Simulation summary

LiAg2VS3Se (Cm, no. 8) by HSE06 (remark: doubtful: it includes the strain energy of another functional's geometry) → enthalpy of mixing ΔH_mix from the R3m end members Ag3VS3Se and Li3VS3Se -12.52 meV/atom
Ti-Ta compound Ti2Ta5 (I4/mmm, no. 139), point defect Va_Ta (q = 0) (next to 13 Ta and 1 Ti), 35-atom simulation cell by PBEsol → density of states within about 0.4 eV of the Fermi energy 1.429 states/eV per atom
IrSiTe (P21/c, no. 14), (100) face, 11.5 Å thick layer by HSE06 → average nearest-neighbor distance 2.432 angstrom, film thickness (nucleus to nucleus) 9.958 angstrom, shortest interatomic contact 2.294 angstrom
Ga2BN3 (Imm2), neutral N vacancy (next to 1 B), 30-atom cell by LDA (remark: doubtful: the moment doesn't fit the electron count, so bands are partly filled on this k-mesh) → total spin moment ms of the cell 0.746 μB, maximum local spin moment 0.120 μB
CsMgTlTe2 (cesium magnesium thallium telluride) (C2/m, no. 12), (010) face, 9.4 Å thick layer by HSE06 → electron affinity χ 2.14 eV
TiRhAs (titanium rhodium arsenide) (Pnma, no. 62), point defect Hf_Ti, 1/8 substitution by HSE06 (remark: doubtful: the average over energy may be far from the value at the Fermi level itself, and can even change the other way) → density of states within about 0.4 eV of the Fermi energy 0.213 states/eV per atom
Ga6Te4SeS (Cm, no. 8) by LDA → calculated direct gap Eg,dir 0.862 eV
Co-Pd-Cu-Sn compound Co2PdCu3Sn2 (Fmmm, no. 69) by PET-OMat-S (machine-learned potential) → transverse sound velocity vt of the polycrystalline aggregate 1.910 km/s, Debye temperature from elastic constants 264.4 K